{"compound": "the gas-phase protolysis NiCl2 + CH3CH2OH → Ni(CH3CH2O)Cl + HCl", "method": "collision-limit rate theory on ωB97M-V//ωB97X-D3(BJ)", "remark": "this method missed its lab check on rates; no saddle was found, and the real rate may be far lower", "log10 per-collision reaction probability (upper bound, 100 °C, high-pressure limit)": -7.4, "log10 per-collision reaction probability (upper bound, 200 °C, high-pressure limit)": -5.8, "log10 per-collision reaction probability (upper bound, 300 °C, high-pressure limit)": -4.8, "log10 per-collision reaction probability (upper bound, 400 °C, high-pressure limit)": -4.1}